| formula | case | functional | remark | core-level Zr 3d5/2 binding energy (from the vacuum level of the adsorbate-free surface, calibrated to one measured line) [eV] |
|---|---|---|---|---|
| OH-terminated m-ZrO$_2$($\bar{1}$11) (4.5 bridging OH nm⁻²) | surface Zr atom (bonded to 6 O, and to Cl of the adsorbate; 1.5 Å below the adsorbate-free surface's top heavy atom) beside reacted SiH2Cl2 (split into SiH2 (on O) and 2 × Cl (on Zr)), adsorption density 0.75 nm⁻² | PBEsol ΔSCF on r2SCAN+rVV10 geometries | its lab check passed, but had no case like this; its calibration, in a metal, may not carry over; other products may be lower; less sure for a transition metal in a compound | 185.58 |